{"formula": "monoclinic CaInF5", "sg": "C2/c", "xc": "HSE06 hybrid DFT", "calculated band gap [eV]": 7.37}
{"formula": "tetragonal Mo3Si4", "sg": "I4/mmm", "xc": "GGA-PBEsol", "magnetic moment [μB/atom]": 0.00}
{"formula": "Cu6CoO8", "sg": "Fm-3m", "xc": "r2SCAN meta-GGA", "volume [Å³/atom]": 12.1}
{"formula": "high-temperature clinopyroxene LiCrSi2O6", "xc": "HSE06 hybrid DFT", "calculated band gap [eV]": 5.32}
{"formula": "3R-ZnIn2S4", "case": "neutral S monovacancy", "xc": "r²SCAN+rVV10", "change of the net moment by a vacancy [μB]": 0.00}
{"formula": "orthorhombic In2O3", "sg": "Pbcn", "measured": "In2O3 (cubic, Ia-3): band gap 2.8 eV (direct)", "xc": "HSE06 hybrid DFT", "calculated least direct gap [eV]": 2.53}
{"formula": "Y7In8GaTe16", "sg": "R-3m", "xc": "HSEsol", "density [g/cm³]": 5.97, "energy above competing phases [meV/atom]": 59}
{"formula": "monoclinic Bi2Mn13Ga4Si2O28", "sg": "C2/m", "xc": "r²SCAN+U", "density [g/cm³]": 5.38, "energy above competing phases [meV/atom]": 66}
{"formula": "CaLaCrVO6", "sg": "Pc", "xc": "r2SCAN meta-GGA", "volume [Å³/atom]": 11.3}
{"formula": "Ta3NbC4", "sg": "P-6m2", "case": "species: O2", "xc": "r2SCAN meta-GGA", "energy given off on taking up O2 [eV per molecule]": 7.55, "mass that the first step takes up as O2 [%]": 11.7}
{"formula": "tetragonal NaMg4(AsO4)3", "sg": "I-42d", "xc": "r²SCAN+rVV10", "formation energy [eV/atom]": -2.27}
{"formula": "monoclinic Fe5Pd7", "sg": "C2/m", "xc": "r2SCAN meta-GGA", "magnetic moment [μB/atom]": 1.48}
{"formula": "cubic Ac2TlIn", "sg": "Fm-3m", "xc": "r2SCAN meta-GGA", "density [g/cm³]": 9.19, "energy above competing phases [meV/atom]": 45, "cohesive energy [eV/atom]": 3.40, "states at Fermi level [per eV per atom]": 0.66}
{"formula": "hexagonal TbNiAl", "sg": "P-62m", "case": "(20-21) facet, nonmagnetic calculation", "xc": "r2SCAN meta-GGA", "surface energy [J/m2]": 1.47}
{"formula": "Hf7TiSn8F48", "sg": "Fm-3m", "case": "element: F", "xc": "r²SCAN-L", "mean shielding of ¹⁹F [ppm]": 139, "spread of ¹⁹F's shielding between its sites [ppm]": 154}
{"formula": "tetragonal SrCu4Au8", "sg": "I4/mmm", "xc": "r2SCAN meta-GGA", "volume [Å³/atom]": 17.0}
{"formula": "Ag3Cd2F7", "sg": "Cmc21", "xc": "r2SCAN meta-GGA", "electronic permittivity by r2SCAN": 3.09}
{"formula": "orthorhombic Sr4Pt3Cu", "sg": "Pmm2", "xc": "r²SCAN+rVV10", "magnetic moment [μB/atom]": 0.00}
{"formula": "monoclinic CuPt2Se4", "sg": "P2/m", "xc": "r²SCAN+rVV10", "bulk modulus [GPa]": 91}
{"formula": "orthorhombic ScGe2", "sg": "Cmcm", "case": "(111) facet", "xc": "r2SCAN meta-GGA", "adsorption energy of whole H2 in r2SCAN [eV]": -0.19}
{"formula": "monoclinic Sc3SiSe2", "sg": "C2/c", "case": "(131) facet", "xc": "r2SCAN meta-GGA", "work function [eV]": 3.49}
{"formula": "monoclinic AlCl3", "sg": "C2/m", "xc": "r2SCAN meta-GGA", "shear modulus [GPa]": 10, "Young's modulus [GPa]": 25}
{"formula": "LaWN3", "sg": "R3c", "xc": "HSE06 hybrid DFT", "electronic permittivity": 10.15, "lowest optical vibration at Γ [cm⁻¹]": 89, "highest vibration at Γ, with the longitudinal shift [cm⁻¹]": 1014}
{"formula": "orthorhombic HoSeBr", "sg": "Pmmn", "xc": "HSE06+D3", "remark": "4f levels left out", "calculated band gap [eV]": 3.08}